Task: estimate the r2SCAN + Boltzmann transport with a constant relaxation time result for BaBiCu (P6$_3$/mmc, No. 194) (r2SCAN lattice parameters and atomic positions) (remark: this method missed its lab check on Hall coefficients for a constant mean free path; without dispersion, so weakly bound layers or chains may lie too far apart; its Fermi surface is small, so slight doping could change this greatly; it has a gap, or nearly one, in some functional, so may be no metal; so anisotropic that a polycrystal's value can lie far from the mean).
Answer: ordinary Hall coefficient R$_0$ at 295 K in a weak field parallel to a (negative for electron-like carriers) 1380 ×10⁻¹⁰ m³/C, low-field ordinary Hall coefficient R$_H$ at 295 K for B ∥ c 9730 ×10⁻¹⁰ m³/C and direction-averaged ordinary low-field Hall coefficient R$_H$ at 295 K (negative for electrons) 4160 ×10⁻¹⁰ m³/C

Q: What does r2SCAN + Boltzmann transport with a constant mean free path give for Al$_2$Ni$_6$Y$_3$ (Im-3m, No. 229) (r2SCAN lattice parameters and atomic positions) (remark: this method missed its lab check; the mean Hall coefficient's sign depends on the scattering that is assumed)?
A: The ordinary R$_H$ at 295 K (low-field limit, negative if electron-like) is 5.61 ×10⁻¹⁰ m³/C.

Task: estimate the LAK + Boltzmann transport with a constant mean free path result for Pt$_{11}$Zr$_9$ (I4/m, No. 87) (r2SCAN lattice parameters and atomic positions) (remark: the same calculation in r2SCAN missed its lab check; the mean Hall coefficient's sign depends on the scattering that is assumed).
Answer: ordinary Hall coefficient R$_0$ at 295 K in a weak field parallel to a (negative for electron-like carriers) -0.145 ×10⁻¹⁰ m³/C, low-field ordinary Hall coefficient R$_H$ at 295 K for B ∥ c 2.49 ×10⁻¹⁰ m³/C and direction-averaged ordinary low-field Hall coefficient R$_H$ at 295 K (negative for electrons) 0.732 ×10⁻¹⁰ m³/C

Task: estimate the r2SCAN with spin–orbit coupling + Boltzmann transport with a constant relaxation time result for Sn$_3$ZnZr$_5$ (P6$_3$/mcm, No. 193) (r2SCAN lattice parameters and atomic positions) (remark: the same calculation in r2SCAN missed its lab check on Hall coefficients for a constant mean free path; so anisotropic that a polycrystal's value can lie far from the mean).
Answer: ordinary Hall coefficient R$_0$ at 295 K in a weak field parallel to a (negative for electron-like carriers) -2.75 ×10⁻¹⁰ m³/C, low-field ordinary Hall coefficient R$_H$ at 295 K for B ∥ c 11.9 ×10⁻¹⁰ m³/C and direction-averaged ordinary low-field Hall coefficient R$_H$ at 295 K (negative for electrons) 2.14 ×10⁻¹⁰ m³/C

Task: estimate the HSE06 + Boltzmann transport with a constant mean free path result for HfNi$_3$ (R-3m, No. 166) (r2SCAN lattice parameters and atomic positions) (remark: the same calculation in r2SCAN missed its lab check; the mean Hall coefficient's sign depends on the scattering that is assumed; so anisotropic that a polycrystal's value can lie far from the mean).
Answer: ordinary Hall coefficient R$_0$ at 295 K in a weak field parallel to a (negative for electron-like carriers) -6.00 ×10⁻¹⁰ m³/C, low-field ordinary Hall coefficient R$_H$ at 295 K for B ∥ c 12.2 ×10⁻¹⁰ m³/C and direction-averaged ordinary low-field Hall coefficient R$_H$ at 295 K (negative for electrons) 0.047 ×10⁻¹⁰ m³/C

Task: estimate the r2SCAN with spin–orbit coupling + Boltzmann transport with a constant relaxation time result for B$_2$LuOs (Pnma, No. 62) (r2SCAN cell and atomic positions, with c > a > b) (remark: the same calculation in r2SCAN missed its lab check on Hall coefficients for a constant mean free path; a component's sign depends on the scattering that is assumed).
Answer: ordinary Hall coefficient R$_0$ at 295 K in a weak field parallel to a (negative for electron-like carriers) -13.2 ×10⁻¹⁰ m³/C, ordinary low-field Hall coefficient R$_H$ for B ∥ b at 295 K (negative for electrons) 6.29 ×10⁻¹⁰ m³/C, low-field ordinary Hall coefficient R$_H$ at 295 K for B ∥ c -11.9 ×10⁻¹⁰ m³/C and direction-averaged ordinary low-field Hall coefficient R$_H$ at 295 K (negative for electrons) -6.28 ×10⁻¹⁰ m³/C

Q: What does LAK + Boltzmann transport with a constant mean free path give for HfSb (Cmcm) (r2SCAN structure, axes a < b < c) (remark: the same calculation in r2SCAN missed its lab check; the mean Hall coefficient's sign depends on the scattering that is assumed)?
A: The ordinary Hall coefficient R$_0$ at 295 K in a weak field parallel to a (negative for electron-like carriers) is 0.674 ×10⁻¹⁰ m³/C, the ordinary low-field Hall coefficient R$_H$ for B ∥ b at 295 K (negative for electrons) is 6.32 ×10⁻¹⁰ m³/C, the low-field ordinary Hall coefficient R$_H$ at 295 K for B ∥ c is 2.72 ×10⁻¹⁰ m³/C and the direction-averaged ordinary low-field Hall coefficient R$_H$ at 295 K (negative for electrons) is 3.24 ×10⁻¹⁰ m³/C.

Task: estimate the LAK + Boltzmann transport with a constant mean free path result for β-Bi$_2$Pd (r2SCAN lattice parameters and atomic positions) (remark: the same calculation in r2SCAN missed its lab check; without dispersion, so weakly bound layers or chains may lie too far apart; the lattice has imaginary phonons at 295 K in one or more functionals).
Answer: ordinary Hall coefficient R$_0$ at 295 K in a weak field parallel to a (negative for electron-like carriers) -2.30 ×10⁻¹⁰ m³/C, low-field ordinary Hall coefficient R$_H$ at 295 K for B ∥ c -2.93 ×10⁻¹⁰ m³/C and direction-averaged ordinary low-field Hall coefficient R$_H$ at 295 K (negative for electrons) -2.51 ×10⁻¹⁰ m³/C

Q: What does PBEsol + Boltzmann transport with a constant relaxation time give for Ir$_3$Nb (Pm-3m, No. 221) (r2SCAN lattice parameters and atomic positions) (remark: the same calculation in r2SCAN missed its lab check on Hall coefficients for a constant mean free path)?
A: The ordinary R$_H$ at 295 K (low-field limit, negative if electron-like) is 3.00 ×10⁻¹⁰ m³/C.

Task: estimate the HSE06 + Boltzmann transport with a constant relaxation time result for BiPtSe (P2$_1$3, No. 198) (r2SCAN lattice parameters and atomic positions) (remark: the same calculation in r2SCAN missed its lab check on Hall coefficients for a constant mean free path; the mean Hall coefficient's sign depends on the scattering that is assumed).
Answer: ordinary R$_H$ at 295 K (low-field limit, negative if electron-like) -5.49 ×10⁻¹⁰ m³/C

Q: What does r2SCAN + Boltzmann transport with a constant mean free path give for As$_2$Cu$_4$K (R-3m, No. 166) (r2SCAN lattice parameters and atomic positions) (remark: this method missed its lab check; the mean Hall coefficient's sign depends on the scattering that is assumed; so anisotropic that a polycrystal's value can lie far from the mean; numerically unsure, as it hardly conducts in one direction)?
A: The ordinary Hall coefficient R$_0$ at 295 K in a weak field parallel to a (negative for electron-like carriers) is 16.9 ×10⁻¹⁰ m³/C, the low-field ordinary Hall coefficient R$_H$ at 295 K for B ∥ c is 5.12 ×10⁻¹⁰ m³/C and the direction-averaged ordinary low-field Hall coefficient R$_H$ at 295 K (negative for electrons) is 13.0 ×10⁻¹⁰ m³/C.

Task: estimate the r2SCAN with spin–orbit coupling + Boltzmann transport with a constant mean free path result for BaGaGe (P6$_3$/mmc, No. 194) (r2SCAN lattice parameters and atomic positions) (remark: the same calculation in r2SCAN missed its lab check; a component's sign depends on the scattering that is assumed).
Answer: ordinary Hall coefficient R$_0$ at 295 K in a weak field parallel to a (negative for electron-like carriers) -1.11 ×10⁻¹⁰ m³/C, low-field ordinary Hall coefficient R$_H$ at 295 K for B ∥ c -7.36 ×10⁻¹⁰ m³/C and direction-averaged ordinary low-field Hall coefficient R$_H$ at 295 K (negative for electrons) -3.19 ×10⁻¹⁰ m³/C

Q: What does PBEsol + Boltzmann transport with a constant mean free path give for Ca$_7$Ni$_4$Sn$_{13}$ (P4/m, No. 83) (r2SCAN lattice parameters and atomic positions) (remark: the same calculation in r2SCAN missed its lab check; so anisotropic that a polycrystal's value can lie far from the mean)?
A: The ordinary Hall coefficient R$_0$ at 295 K in a weak field parallel to a (negative for electron-like carriers) is 2.13 ×10⁻¹⁰ m³/C, the low-field ordinary Hall coefficient R$_H$ at 295 K for B ∥ c is 16.0 ×10⁻¹⁰ m³/C and the direction-averaged ordinary low-field Hall coefficient R$_H$ at 295 K (negative for electrons) is 6.74 ×10⁻¹⁰ m³/C.

Q: What does HSE06 + Boltzmann transport with a constant mean free path give for monoclinic P$_2$W (r²SCAN geometry, b < c < a setting) (remark: the same calculation in r2SCAN missed its lab check; a component's sign depends on the scattering that is assumed; so anisotropic that a polycrystal's value can lie far from the mean)?
A: The direction-averaged ordinary low-field Hall coefficient R$_H$ at 295 K (negative for electrons) is -3.91 ×10⁻¹⁰ m³/C.

Q: What does LAK + Boltzmann transport with a constant mean free path give for cubic Laves phase Al$_2$Y (r2SCAN lattice parameters and atomic positions) (remark: the same calculation in r2SCAN missed its lab check)?
A: The ordinary R$_H$ at 295 K (low-field limit, negative if electron-like) is 3.03 ×10⁻¹⁰ m³/C.

Q: What does r2SCAN with spin–orbit coupling + Boltzmann transport with a constant relaxation time give for BePd$_2$ (I4/mmm, No. 139) (r2SCAN lattice parameters and atomic positions) (remark: the same calculation in r2SCAN missed its lab check on Hall coefficients for a constant mean free path; a component's sign depends on the scattering that is assumed)?
A: The ordinary Hall coefficient R$_0$ at 295 K in a weak field parallel to a (negative for electron-like carriers) is -0.723 ×10⁻¹⁰ m³/C, the low-field ordinary Hall coefficient R$_H$ at 295 K for B ∥ c is -0.099 ×10⁻¹⁰ m³/C and the direction-averaged ordinary low-field Hall coefficient R$_H$ at 295 K (negative for electrons) is -0.515 ×10⁻¹⁰ m³/C.